DFT results

[PBEsol] alpha-cristobalite SiO₂ (101) surface carrying 4.9 × 10¹⁴ single silanols/cm², band of the O-H stretch of weakly hydrogen-bonded OH bonded to Si (one mode per cell) at the reacting site after the step O-H* + Hf(MeCp)2Me(OMe) → O-Hf(MeCp)Me(OMe)* + MeCpH, 1.6 nm² supercell (remark: such values missed their lab check in r2SCAN+rVV10; the product may have lower forms): harm. freq. = 3588 1/cm